Computed values

With HSE, we obtain for a sheet of Ga6Te3Se2S (remark: doubtful) an E_vac − E_CBM of 3.49 eV.
Calculations on a neutral Li-on-Ti antisite (site 2 of 2) in LiSbTi2S6 (space group R3) (30-atom cell) with GGA-PBE yield a mean radial shift ⟨Δr⟩ of the defect's first neighbours (negative if inward) of 0.146 Å and a maximum host-atom displacement of 0.441 Å.